Formula & Case & Functional & Remark & Bond length O-C [Å] & Bond length O-Si (to the surface) [Å] & Hydrogen-bond length from H to its acceptor (accepted from O) [Å] & Height above the adsorbate-free surface's top heavy atom [Å] \\
\hline
SiO2(101) (α-cristobalite, OSiMe3: 2.4 nm⁻², OH: 2.4 nm⁻²) & O atom (in C5H2F6O2; bonded to C, and to Si of the surface; accepting an H bond from O) of reacted hexafluoroacetylacetone (enol) (turned into C6H5F6O2 (with CH3 from the slab, on Si)), coverage 0.61 per nm² & r2SCAN+rVV10 & one of several forms of this termination; other products may be lower & 1.43 & 1.66 & 1.79 & -0.6 \\